{"compound": "TaNbS₄", "space_group": "I4₁md, No. 109", "method": "HISS", "remark": "doubtful: the cells may differ in a second way, such as a distortion that only some of them made, so their differences needn't come from the stated change", "computed band-gap energy [eV]": 0.41}
{"compound": "Rb2CaBr4", "space_group": "C2/m", "system": "(010) surface, 10.8 Å film", "method": "r2SCAN+rVV10+SOC", "computed band-gap energy [eV]": 4.23}
{"compound": "Mg₄Au₃In", "space_group": "R-3m, No. 166", "method": "HSE06 hybrid DFT", "computed band-gap energy [eV]": 0.00}
{"compound": "LuPb₂ (100) surface", "space_group": "I4/mmm, No. 139", "system": "5.8 Å film", "method": "DFT (PBEsol)", "computed band-gap energy [eV]": 0.00}